- In$_{2}$Al$_{2}$NAs$_{3}$ (Amm2), +2.25% shear, axes [100] and [001]: optB88-vdW (remark: doubtful: the average over energy may be far from the value at the Fermi level itself, and can even change the other way) N(E) within ~0.2 eV of E$_{F}$ 0.131 states/eV per atom
- SnZnSe2, sheet, +3.6% biaxial strain in its plane: LDA (remark: doubtful) E$_{vac}$ − E$_{CBM}$ 4.98 eV
- Cu$_{2}$HgSiSeS$_{2}$Te (Cm): HSE06 calculated direct gap E$_{g}$,dir 1.277 eV, m$_{h}$* (harmonic average over directions) 0.718 mₑ
- MnRh$_{2}$In (P4/mmm), biaxial ε$_{∥}$ = +1%, (001) plane: r²SCAN atomic volume 15.4 Å^3/atom